* SrHN (space group I4mm, #107): DFT (PBEsol) (remark: without LO-TO splitting) highest Γ-point phonon frequency 3274 cm-1
* ordered W0.625Mo0.375 (space group Im-3m, #229): r2SCAN+rVV10 (remark: doubtful) average DOS within approximately ±0.2 eV of the Fermi level 0.442 states/eV per atom
* MnAu4 (space group I4/m, #87), on the lattice of TiAu4: PET-OMat-S (machine-learned potential) lowest zone-center optical phonon frequency (negative if imaginary) 58.06 cm-1
* CaSn2Sb (space group P4/mmm), -4.5% biaxial strain in the (001) plane: MS-B86bl (remark: doubtful) mean magnitude of the group velocity on the Fermi surface 8.396 10⁵ m/s, ΔE vs. the undeformed cell 29.37 meV per atom
* ordered Mg0.2Zn0.8Se (space group I-4m2, #119), -4.5% biaxial strain in the (001) plane, other dimensions held: vdW-DF2 calculated energy band gap 1.2 eV
* SnB2TiS6 (space group R-3, #148): hybrid DFT (HSE06) calculated E_g^dir 1.210 eV
* InAl3PAs3 (space group Pmm2, #25), -3% uniaxial strain along [010], other dimensions held: DD-r2SCANH calculated energy band gap 1.9 eV
* GaAl4As2P3 (space group I-4m2, #119): DFT (PBEsol) (remark: doubtful) electron effective mass 0.35 m₀
* Sn4PbGeSi2 (space group Cm, #8): rev-vdW-DF2 volume 31 Å^3/atom
* ordered PbSi0.25Ge0.75 (space group P3m1, #156), -2.25% biaxial strain in the (10-10) plane: AM05 average DOS within approximately ±0.2 eV of the Fermi level 0.150 states/eV per atom, ΔE vs. the undeformed cell 8.656 meV per atom, average in-plane stress (tensile positive) -1.988 GPa
* NiAs-type MgTe, -1.5% biaxial strain in the (11-20) plane: DFT (r2SCAN) unit-cell edge length c 6.762 angstrom, crystal density 4.880 g/cc, nearest-neighbor distance averaged over all atoms 2.934 angstrom, shortest Te nearest-neighbour distance 2.934 angstrom, distance from tellurium to the furthest atom in its first coordination sphere 2.969 angstrom, (11-20) out-of-plane strain 1.198 % [expt.: unstrained MgTe (phase not stated): density 3.86 g/cm³ (hexagonal)]
* Mg3HgS4 (space group Cmmm): hybrid DFT (HSE06) volume 19 Å^3/atom
* CaScGa (space group P4/nmm, #129): PET-MAD-S 1.6 (machine-learned potential) (remark: without LO-TO splitting) highest Γ-point phonon frequency 257 cm-1
* Au2AgZn (space group P4mm, #99): r2SCAN+SOC calculated energy band gap 0.0 eV
* Rb2SCl6 (space group Fm-3m, #225), +1% uniaxial strain along [111]: HSE06+BSE electron–hole binding energy of the lowest direct excitonic state 1.048 eV, optical gap (lowest bright exciton) 2.403 eV
* Na3Sr3P2Sb (space group P-62m, #189): DFT (r2SCAN) a 7.835 angstrom, unit-cell edge length c 4.621 angstrom, crystal density 3.484 g/cc, nearest-neighbor distance averaged over all atoms 3.082 angstrom
* ordered SrSe0.8Te0.2 (space group Immm, #71), +1.2% uniaxial strain along [001]: DFT (PBEsol) volume 31 Å^3/atom
* V2Pt (space group Fmmm): DFT (r2SCAN) lowest zone-center optical phonon frequency (negative if imaginary) 119.3 cm-1
* SrCa2Cd3Se6 (space group C2): DFT (PBEsol) volume 25 Å^3/atom
* Zr3Ru3Ir3AlIn2 (space group Imm2): DFT (PBEsol) average DOS within approximately ±0.4 eV of the Fermi level 0.202 states/eV per atom, maximum zone-centre phonon frequency ω_max of the modelled cell 298.4 cm-1, formation energy referenced to the F-43m phases of ZrRuIrAl and ZrRuIrIn 0.896 meV per atom
* γ-InSe (space group R3m), +3% shear strain between [1-100] and [0001]: HSE06+D3 (remark: without LO-TO splitting) highest Γ-point phonon frequency 231 cm-1 [expt.: unstrained InSe (γ (3R), R3m): highest zone-centre phonon 225 cm⁻¹ (single crystal, A1 nonpolar mode, Raman scattering)]
* ordered Ba0.5Sr0.5O2 (space group Cmmm, #65), +1% biaxial strain in the (100) plane, other dimensions held: BEEF-vdW calculated energy band gap 3.0 eV
* CaRu3B2 (space group P6/mmm, #191): hybrid DFT (HSE06) calculated energy band gap 0.0 eV
* NbAs (space group P4/nmm, #129): WC average DOS within approximately ±0.2 eV of the Fermi level 0.436 states/eV per atom, mean magnitude of the group velocity on the Fermi surface 3.876 10⁵ m/s